First-principles data

formula	system	theory	remark	core-level Ta 4f7/2 binding-energy shift (relative to the substrate's own line) [eV]	initial-state part of the Ta 4f7/2 shift (relative to the substrate's own line) [eV]	final-state (screening) part of the Ta 4f7/2 shift (relative to the substrate's own line) [eV]
structurally distorted (100)-oriented cubic TaN with a bare surface	surface Ta atom (bonded to 5 N, and to Cl and W of the adsorbate; 0.4 Å below the adsorbate-free surface's top heavy atom; one of 2 alike) beside intact adsorbed WCl5, coverage 0.65 per nm²	r2SCAN ΔSCF on r2SCAN+rVV10 geometries	its lab check passed, but had no case like this; the thin slab distorts; the surface is metastable, as it has a lower form; the slab is probably too thin, so it may be 0.4 eV off	0.04	-0.11	0.15